First-principles data

At the rev-vdW-DF2 level, epsilon-titanium(II) oxide (remark: not checked against measurements) shows a formation energy of -2.76 eV/atom. Experiment gives TiO (phase not stated) a formation enthalpy of -542.7 kJ/mol (298.15 K).
At the B2GP-PLYP-D3(BJ)//ωB97X-D3(BJ) level, gaseous V(SH) (name: (sulfanyl)vanadium) (remark: not checked against measurements; not a one-electron transition, so may not be a spectrum's first strong band) shows a vertical electron affinity of 0.98 eV and an anion vertical detachment energy of 1.12 eV.
According to transition-state theory on ωB97M-V//r2SCAN+rVV10, the reaction [C2H3O2]* + AlMe3 → Me* + [C2H3O2]AlMe2 (AlMe3 = trimethylaluminium) at a full inhibitor layer of acetic acid (bound by AcOH + OH* → C2H3O2* + H2O; 3.4 per nm²), less one molecule per cell, on amorphous SiO2 with 4.1 OH per nm² (1.45 nm² cell, gas at 10 Pa) (remark: not checked against measurements; from a constrained structure, not a true saddle; one patch of a glass that a learned potential made; the slab has a lower form; with estimated vibrations) has a log10 of the rate constant of the reaction from the adsorbed state in s⁻¹ (250 °C) of 2.1.
At the scalar-relativistic PBE0 level, an isolated neutral Ni–In atom pair (lowest state found, referenced to the free atoms) (remark: not checked against measurements) shows an interaction energy (0.7 Å apart) of 626.3 eV, an interaction energy (0.8 Å apart) of 381.0 eV, an interaction energy (0.9 Å apart) of 240.0 eV, an interaction energy (1 Å apart) of 152.9 eV, an interaction energy (1.1 Å apart) of 97.66 eV and an interaction energy (1.2 Å apart) of 61.94 eV.
According to optB88-vdW//rev-vdW-DF2, BH₂Br* → BHBr* + H* on W(110) (remark: the same calculation in rev-vdW-DF2 missed its lab check) has an activation barrier from the adsorbed reactant of 0.49 eV and an energy of the transition state relative to the gas-phase reactant of -2.42 eV.
According to r2SCAN+rVV10, SiH₂Cl₂/Ge(100)-(2×1) with OH and H on opposite ends of each dimer and every OH on the same side of the row (undissociated, 0.78 molecules/nm²) (remark: not checked against measurements; at best metastable, as a reacted form is lower in r2SCAN+rVV10) has an adsorption energy (negative if bound) of -0.57 eV.
According to harmonic transition-state theory on optB88-vdW//rev-vdW-DF2, the reaction CCH2CH2CCCH2CHC* + O* → CCH2CH2CCCHCHC* + OH* on Ir(111) (remark: the same calculation in rev-vdW-DF2 missed its lab check on barriers; a much lower path may exist) has a log10 of the forward rate constant in s⁻¹ (200 °C, per site at unit coverages) of -0.8, a log10 of the forward rate constant in s⁻¹ (300 °C, per site at unit coverages) of 1.7, a log10 of the forward rate constant in s⁻¹ (400 °C, per site at unit coverages) of 3.5 and a log10 of the backward rate constant in s⁻¹ (300 °C, per site at unit coverages) of 3.2.
At the GGA-PBEsol level, the complex formed by a titanium substitutional on germanium and a germanium-site vacancy in rutile germanium oxide in P4₂/mnm (ground-state configuration along the migration path) (remark: a rival form or path lies close; not checked against measurements) shows a relaxation volume (charge -4, Fermi level at the valence band top) of 14.3 Å³ and a relaxation volume (charge -4, Fermi level at the conduction band bottom) of -18.6 Å³.
According to r²SCAN, B trapped at a vacancy of C in TaC in Fm-3m (B next to 6 Ta) (remark: rough, from a coarse k-mesh) has a relaxation volume of 1.7 Å³.
At the GGA-PBEsol level, polar o-ZrO₂ co-doped on the cation sublattice with La (3.12%) and Nb (3.12%) (fully relaxed, single Zr₃₀LaNbO₆₄ SQS) shows a mean static permittivity (at fixed strain) of 27.6, a static permittivity along the long axis a (at fixed strain) of 23.5, a static permittivity along b (at fixed strain) of 30.4 and a static permittivity along the polar axis c (at fixed strain) of 29.0.
According to PBE0-D3(BJ) on r2SCAN+rVV10 geometries, the reaction Si-H + HBr → Si-Br + H2 of one molecule with one Si-H bond in hydrogenated a-SiCN containing 39 atom % H (Si₃₆N₂₂C₂₈H₅₄ supercell) (one typical bond, r(Si–H) = 1.5 Å, CN(attacked Si) = 1 H + 1 N + 2 C, CN(leaving H) = 1 Si) (remark: barely checked against measurements; the glass is a bond-switching model; probably about 0.2 eV too low, to judge by coupled cluster on molecules) has a transition-state energy (relative to the free gas and the empty glass) of 0.78 eV and an activation barrier (from the molecule's lowest state beside the bond) of 1.32 eV.
At the r²SCAN level, Al_Lu-V_Lu pair in cubic Al3 Lu1 in Pm3̄m (remark: this method missed its lab check on diffusion in compounds) shows an effective formation energy (stoichiometric crystal at 300 °C) of 3.02 eV.
According to GGA-PBEsol, a nickel substitutional on titanium in orthorhombic TiSi₂ (titanium disilicide) in Fddd (a < b < c) (remark: not checked against measurements) has a formation energy relative to that of Ni's most stable site (extreme Ti-rich limit, where a native defect costs no energy) of 1.76 eV, a formation energy relative to that of Ni's most stable site (extreme Si-rich limit, where a native defect costs no energy) of 0.00 eV and a formation energy relative to that of Ni's most stable site (chemical potentials midway between their two extremes) of 0.00 eV.
According to scalar-relativistic r2SCAN, an isolated neutral He–Ru atom pair (lab energies for He on stationary Ru, classical scattering off the repulsive wall of the lowest electronic state found) (remark: not checked against measurements) has a nuclear stopping cross section (at 104 eV) of 11.6 eV Å², a nuclear stopping cross section (at 312 eV) of 18.2 eV Å², a nuclear stopping cross section (at 1040 eV) of 25.2 eV Å² and a nuclear stopping cross section (at 3119 eV) of 26.7 eV Å².
According to RPBE on rescaled PBEsol geometries, the (2 2 1̄) free surface of cubic RuAl (ruthenium monoaluminide) in Pm3̄m (unreconstructed stepped surface with (110) terraces, edge termination ranked second in stability by PBEsol at midpoint chemical potentials, minimum coordination number 7 (on Ru), Al-deficient by 0.5 atoms per period vs. bulk and terraces) (remark: not checked against measurements) has a surface energy (chemical potentials midway between the pure elements' limits) of 2.80 J/m2.
At the CCSD(T)//ωB97X-D3(BJ) level, the gas-phase dissociative electron attachment e⁻ + B(allyl)Me2 → BMe2 + allyl⁻ (remark: not checked against measurements) shows a thermochemical threshold energy at 0 K of 3.28 eV.